compound & system & method & remark & result \\
\hline
otherwise pristine 2×1-reconstructed silicon (001) surface & band of the Si-Cl stretch of Cl bonded to Si (mixed with the motion of the slab's own bonds; one mode per cell) at the reacting site before the step Cl* + H* → HCl(g) (at the two atoms of one dimer (Si-Cl and Ge-H)), 2.4 nm² surface cell & r²SCAN+rVV10 & - & harmonic vibrational frequency 518 cm-1; harmonic freq. (deuterated, H → D) 531 cm-1 \\
amorphous SiO2 with 4.1 OH per nm² & band of the antisymmetric C-H stretch of CH3 bonded to C (4 modes per cell) at the reacting site after the step O-H* + O-Hf(NEtMe)3* → (O)2Hf(NEtMe)2* + HNEtMe (earlier: Hf(NEtMe)4 binds at O-H and loses NEtMe as HNEtMe), 1.5 nm² cell & PBEsol & such values missed their lab check in r2SCAN+rVV10; one small patch, and a learned potential made the glass; the product may have lower forms & intensity-weighted centroid of the harmonic frequencies 3033 cm-1 \\